compound	case	functional	remark	critical recoil energy [eV]	threshold recoil energy as a multiple of the removal energy without relaxation
hydrogen-terminated silicon (100)-(2×1) with singly capped dimer atoms and 5.1 × 10¹⁴ cm⁻² of chlorine in place of hydrogen	recoil ejection of Cl from the surface, chlorine at the very top of the slab, attached through 1 Cl–Si bond, recoiling perpendicularly outward, 0 K, 1.18 nm² cell	r2SCAN molecular dynamics	this method missed its lab check on differences between elements' cohesive energies	5.01	1.22